DFT results

Formula & Space group & Method & Theoretical lowest direct bandgap [eV] & Theoretical energy gap including spin-orbit interaction [eV] & Theoretical minimum direct band gap with spin-orbit coupling [eV] \\
\hline
Cs2Au2Se3 & #15 & HSE & 2.15 & 2.10 & 2.11 \\